Calculated properties

r2SCAN predicts that Ni2SSe [P42/mcm, no. 132] has a ρ_calc of 5.575 g/cc and an avg. NN distance r_NN of 2.221 Å. PBEsol gives Pd5Ni [C2/m, no. 12] a net magnetic moment μ of 0.45 μB per atom. RPA@r²SCAN gives NbAuIn [P63/mmc, no. 194] a formation energy of -0.06 eV/atom. PET-OMat-S (machine-learned potential) gives HfAuMn [I4mm, no. 107] (remark: not the ground state) a G_Hill of 40.04 GPa, a Hill Young's modulus E_H of 100.9 GPa, a maximum zone-centre vibrational frequency of the computational cell of 191.5 cm^-1 and a Poisson's ratio (Hill) of 0.260.